Computed values

wurtzite GaN in P63mc, Ga on N's site, charge +3, spin 1/2, about Cs symmetry, nucleus: Ga with 3 N at 1.85 to 1.99 Å and 1 Ga at 2.39 Å, 2.39 Å from the atom with the most spin, mean of 2 alike by r2SCAN on HSE06 geometries (remark: this charge is never the stable one) -> CQ(⁶⁹Ga) 72.1 MHz, net unpaired spin inside the atomic Voronoi polyhedron 0.059 electrons
β-gallium(III) oxide, aluminum–vacancy complex (Al_Ga–Va_Ga), charge -1, spin 1, on the Ga site with 4 O at a mean 1.84 Å and the Ga site with 4 O at a mean 1.84 Å, about C2h symmetry, nucleus: Ga with 6 O at 1.92 to 2.11 Å, 3.46 Å from the atom with the most spin, mean of 2 alike by PBEsol on HSE06 geometries -> CQ(⁶⁹Ga) 12.7 MHz, net unpaired spin inside the atomic Voronoi polyhedron -0.001 electrons
IGZO (InGaZnO4) in P2/m, tin–fluorine complex (Sn_Ga–F_i), Ga and Zn ordered in rows, charge +1, spin 1/2, about Cs symmetry, nucleus: Ga with 4 O at 1.81 to 1.86 Å, 1.81 Å from the atom with the most spin by DD-PBE0 on HSE06 geometries -> CQ(⁶⁹Ga) 17.4 MHz, net unpaired spin inside the atomic Voronoi polyhedron -0.010 electrons